crystal, space group, case, functional, remark, result, experimental value
CaPtP, P-6m2, -, DFT-PBEsol, -, DOS within ~0.4 eV of E_F 0.411 states/eV per atom, -
Heusler MnCo2Si, -, -, HISS, -, DOS within ~0.4 eV of E_F 0.346 states/eV per atom; spin polarisation of the electronic states near the Fermi level -16.88 %; highest spin moment of any atom 3.640 μ_B, "ordered moment 3.57 μB (Heusler, for Mn)"
Ti5Ru6As(001) surface, Immm, film 12.9 angstroms in thickness, BEEF-vdW, doubtful: it includes the strain energy of another functional's geometry, surface energy per unit area 2.71 J/m^2, -
MnCoNi2, P4/mmm, -, DFT-PBEsol, -, bulk modulus B_0 206 GPa, -
Sr8Ag, I4/mmm, -, DFT-PBEsol, -, enthalpy of formation 0.02 eV/atom, -
MnIr5, -, "(010) film, about 11 Å thick, with Rh for the outermost Ir", vdW-DF-cx, -, work function 4.81 eV, -
NbTi2Te6, C2/m, -, rVV10, -, enthalpy of formation -0.53 eV/atom, -
HfZr2TiN4, P4mm, -, DFT-r2SCAN, -, enthalpy of formation -1.90 eV/atom, -
Pb5S2Se3, Immm, -, DFT-PBEsol, -, mean atomic volume 27.3 Å³ per atom, -
TiAl2, Cmmm, "substitutional sodium impurity at the titanium site (Na_Ti), substitution level 1/12", SOGGA, doubtful: it includes the strain energy of another functional's geometry, substitutional energy 2.65 eV, -
ZrNbO4, I41md, "(110) surface, 9.6 Å film", DFT (LDA), -, E_vac − E_CBM 4.25 eV, -
AgAl6, I4/mmm, -, MACE-MPA-0 (machine-learned potential), -, mean atomic volume 16.6 Å³ per atom, -
B2 TiRu, -, "substitutional niobium impurity at the titanium site (Nb_Ti), substitution level 1/16", r2SCAN+D3(BJ), -, DOS within ~0.4 eV of E_F 0.297 states/eV per atom, -
In2GaP2As, Cm, "neutral arsenic-on-indium antisite (As_In) (next to 1 As and 3 P), 36 atoms per supercell, pure elements as reference", DFT-HSE06, doubtful: it includes the strain energy of another functional's geometry, formation enthalpy 2.35 eV, -
PdNi4Cu4(001) surface, I4/mmm, film 3.5 angstroms in thickness, DFT-PBEsol, doubtful, DOS within ~0.2 eV of E_F 1.074 states/eV per atom; spin polarisation of the electronic states near the Fermi level -57.27 %, -
V3CrMoAl, I4/mmm, -, DFT-PBEsol, -, polycrystalline longitudinal sound velocity 6.633 km s⁻¹; transverse acoustic velocity v_T in polycrystalline form 3.345 km s⁻¹; θ_D from elastic constants 470.4 K, -
Ta3W, R-3m, "neutral vacant tungsten site (Va_W), in the tungsten-rich limit, using a cell of 32 atoms", DFT-r2SCAN, -, formation enthalpy 4.04 eV, -
La5As4Sb, Immm, "substitutional germanium impurity at the arsenic site (Ge_As) (site 1 of 2), substitution level 1/12", r2SCAN+SOC, doubtful: it includes the strain energy of another functional's geometry, substitutional energy 2.43 eV, -
CoNiAgSb4, C2/m, -, DFT-PBEsol, -, mean atomic volume 20.0 Å³ per atom, -
LaZnNiGe2, I-4m2, "substitutional gold impurity at the zinc site (Au_Zn), substitution level 1/5", DFT-HSE06, -, DOS within ~0.4 eV of E_F 0.271 states/eV per atom, -
In6AlGaAs2Sb6, Cm, -, PET-MAD-S 1.6 (machine-learned potential), -, polycrystalline longitudinal sound velocity 3.752 km s⁻¹; transverse acoustic velocity v_T in polycrystalline form 2.031 km s⁻¹; θ_D from elastic constants 212.9 K, -
Ti3Ru(010) surface, Cmcm, film 13.3 angstroms in thickness, DFT-r2SCAN, -, average nearest-neighbor distance ⟨d_NN⟩ 2.612 Å; vertical distance between the film's topmost and bottommost nuclei 11.01 Å; shortest interatomic distance 2.554 Å, -
In2SnBi2, C2/m, -, DFT (LDA), doubtful, DOS within ~0.4 eV of E_F 0.438 states/eV per atom, -
Co21Ni2Pt, Immm, -, DFT-PBEsol, -, DOS within ~0.4 eV of E_F 1.125 states/eV per atom; spin polarisation of the electronic states near the Fermi level -62.07 %; highest spin moment of any atom 1.686 μ_B; ΔE_mix vs. Fm-3m Co7Pt and Fm-3m Co7Ni 0.220 meV per atom, -
TiMn2S6, -, "neutral vacant manganese site (Va_Mn) in a sheet, 27 atoms per supercell", DFT-HSE06, doubtful, calculated largest E_g near the Fermi energy 0.531 eV; calculated electronic gap between occupied and empty levels 0.531 eV, -
PtCuAl, P-3m1, -, MACE-MPA-0 (machine-learned potential), -, lowest zone-center optical phonon frequency (negative if imaginary) 54.77 cm-1, -
In7AlAs3Sb5, P3m1, "substitutional tin impurity at the aluminum site (Sn_Al), substitution level 1/4", DFT (LDA), "doubtful: the moment doesn't fit the electron count, so bands are partly filled on this k-mesh", cell spin magnetic moment 0.701 μ_B; highest spin moment of any atom 0.176 μ_B, -
LaHS2(110) surface, P21/m, film 10.1 angstroms in thickness, DFT-HSE06, doubtful: it includes the strain energy of another functional's geometry, surface energy per unit area 0.76 J/m^2, -
germanium(IV) oxide(001) surface, C2/m, film 10.6 angstroms in thickness, DFT-r2SCAN, -, E_vac − E_VBM 8.73 eV, -
Mn3Ga2Al, Cmmm, -, DFT-r2SCAN, -, DOS within ~0.4 eV of E_F 0.475 states/eV per atom; spin polarisation of the electronic states near the Fermi level -29.08 %; highest spin moment of any atom 3.019 μ_B, -
BaPdO3, P63mc, -, MACE-MPA-0 (machine-learned potential), -, mean atomic volume 15.9 Å³ per atom, -
RuRhPtAl3, Amm2, "neutral rhodium-on-platinum antisite (Rh_Pt), 24 atoms per supercell, pure elements as reference", PET-MAD-S 1.6 (machine-learned potential), -, formation enthalpy -0.05 eV, -